compound	space group	system	method	remark	result
Rb₂GeH₅F	I4mm, no. 107	-	r2SCAN meta-GGA	-	volume per atom 15.7 A^3/atom
disodium hexafluoroiridate (Na₂IrF₆)	P3̄1m, no. 162	-	HSE06 hybrid DFT	-	maximum local spin moment 0.633 Bohr magnetons
C₅H₁₃N₃O₃	P1̄, no. 2	(001) biaxial strain, ε_∥ = +2%, ε_⊥ = 0	rev-vdW-DF2	-	calculated smallest valence-to-conduction band gap at the same k-point 3.733 eV
LiTiPb₂O₆	R3, no. 146	uniaxially strained by +3% along [11̄00], zero transverse strain	BLYP	-	average DOS within approximately ±0.2 eV of the Fermi level 0.294 states/eV per atom
Ta₄AlGa	Cmmm, no. 65	-	DFT-LDA	-	enthalpy of formation -0.12 eV atom⁻¹
TaPtS₄	P2/m, no. 10	at 1 GPa	r2SCAN meta-GGA	-	calculated band gap 0.00 eV
NpPSe	P4/nmm, no. 129	-	PET-OMat-S (machine-learned potential)	-	C44 40.96 GPa; Poisson's ratio from the Hill-averaged bulk and shear moduli 0.262; polycrystalline longitudinal elastic wave velocity v_l 3.726 km/s; speed of sound (shear waves, polycrystal) 2.115 km/s; θ_D from elastic constants 254.3 K
Al₅N₂P₂Sb	R3m, no. 160	-	r2SCAN meta-GGA	doubtful	average DOS within approximately ±0.2 eV of the Fermi level 0.203 states/eV per atom